Cu₆Ga₆Sn intermetallic [Immm, No. 71]
functional: DFT-r2SCAN
formation energy: -0.01 eV/atom

Y₂Au₄Zn₃Al intermetallic [P4̄m2, No. 115]
functional: DFT-r2SCAN
formation energy: -0.60 eV/atom

C4H11NO4 [Pca21]
functional: r²SCAN+rVV10
formation energy: -0.44 eV/atom

magnesium platinum antimonide (MgPt₆Sb) [Fm3̄m, No. 225]
functional: DFT-r2SCAN
formation energy: -0.43 eV/atom